{"compound": "α-cristobalite SiO2(101) with 4.9 single silanols per nm²", "system": "O atom (in C4H10AlO3; bonded to O and C; accepting an H bond from O) of the adsorbed product of the step O-AlEt2* + O3 → O-AlEt(CH2CH2-OOOH)* (earlier: AlEt3 monomer binds at O-H and loses Et as C2H6), coverage 0.61 per nm²", "method": "r2SCAN on r2SCAN+rVV10 geometries", "remark": "the product may have lower forms", "O Bader charge (ground state) [e]": -0.57}
{"compound": "Ga_As defect near the Al2O3/In0.5Ga0.5As(001) interface with cation termination", "system": "IF 1, upper cation-terminated (001) In0.5Ga0.5As face against Al2O3, depth 2.6 Å in In0.5Ga0.5As, NN: 2 Ga, 2 In", "method": "TASK", "remark": "one site in one model; a metastable level in HSE06; includes a wider rearrangement of the stack; not converged with the cell's size; its depth differs with its charge; the same calculation in HSE06 missed its lab check", "Et − Ev (+2/+1), In0.5Ga0.5As [eV]": 0.48}
{"compound": "bare Au(100) following iodine adsorption, 0.7 × 10¹⁴ cm⁻² I added", "system": "reaction 1/2 I2(g) → I(surface), surface unit cell of 1.34 nm²", "method": "r2SCAN+rVV10", "remark": "this method missed its lab check", "coverage-averaged reaction energy, 0 → this coverage [eV]": -1.53}
{"compound": "single Al adatom on graphene under 3% of biaxial tension", "method": "transition-state theory on PBEsol with r2SCAN+rVV10's prefactor", "remark": "the same calculation in r2SCAN+rVV10 missed its lab check on barriers; only a scale, as the barrier is under 3 kT", "rate constant k_hop(400 °C) per path, easiest direction [s⁻¹]": 1.7e+11}
{"compound": "amorphous indium zinc oxide with an atomic In:Zn ratio of 1:5", "system": "O atom (bonded to 2 In and 2 Zn; 3.30 Å from the defect) at an O vacancy holding two H (charge +2; as one H on metal and a hydroxyl; the missing O was bonded to 2 In and 2 Zn; nearest metals Zn at 1.8 Å, In at 2.4 Å, In at 2.4 Å, Zn at 2.8 Å and Zn at 3.6 Å)", "method": "DFT (r2SCAN)", "remark": "not checked against measurements; a learned potential made the glass; without the cell's charged background, about 0.2 eV higher per unit of positive charge; with the core hole its sign may differ", "O 1s BE shift (initial state only) vs. mean O BE of the defect-free film [eV]": 0.24, "defect-induced initial-state shift in the O 1s binding energy of the same atom [eV]": 0.08}
{"compound": "W_Ga near the a-HfO2/a-InGa3Zn2O8 interface", "system": "layer: amorphous InGa3Zn2O8, distance from interface 2: 0.9 Å, bonded atoms: 4 O", "method": "TASK", "remark": "one site in one model; a metastable level in HSE06; the glass itself may hold the carrier", "thermodynamic transition level ε(+1/0) relative to the valence band maximum of amorphous InGa3Zn2O8 [eV]": 2.60}
{"compound": "dissociation SiH2I2* → SiH2I* + I* on the Ni-terminated δ-Ni2Si(100) surface (axis setting b < a < c) precovered with 22.9 Ni atoms per nm²", "system": "1.05 nm² surface supercell", "method": "harmonic transition-state theory on rev-vdW-DF2", "remark": "this method missed its lab check on clean surfaces' barriers; the saddle is mainly another motion than the bond's breaking; further bonds break past the saddle", "log10 of the reactive uptake coefficient per gas-surface collision at T = 300 °C": 0.0}
{"compound": "monoclinic zirconium dioxide", "system": "defect pair of a Si-on-Zr substitution and a Si-on-Zr substitution, charge -1, spin 1/2, about C1 symmetry, nucleus: Zr with 7 O at 2.07 to 2.26 Å, 3.37 Å from the atom with the most spin", "method": "hybrid DFT (HSE06)", "remark": "hardly checked against measurements for such a metal; this charge is never the stable one; much of the isotropic part may be the PAW potential's error; the isotropic part is numerically unsure by about 3 MHz; the orbital term is left out, and may be large; the isotropic part lacks core polarization", "⁹¹Zr isotropic hyperfine coupling constant [MHz]": 19.4}